DFT results

AgBS2 (space group I-42d), electrons / r2SCAN + spin-orbit coupling / S at carrier concentration 1e+18 cm⁻³ and T = 600 K -461 μV/K / S at carrier concentration 1e+19 cm⁻³ and T = 600 K -267 μV/K / S at carrier concentration 1e+20 cm⁻³ and T = 600 K -105 μV/K